First-principles data

When the Sb(0001)/ThSiO4(100) interface is calculated with r2SCAN+rVV10, the shortest interatomic distance across the interface is 3.03 Å and the potential step due to the interface dipole is -0.0276 eV. We ran r2SCAN+rVV10 on the YB2(10-11)/TiB(001) interface and found that its shortest interatomic distance across the interface is 1.70 Å.